Within r2SCAN, hexagonal Ti2Cu3Al (space group P6_3/mmc) is found to have a 450 nm reflectance of 55 %, a 550 nm reflectance of 57 %, a 633 nm reflectance of 58 % and a 650 nm reflectance of 59 %.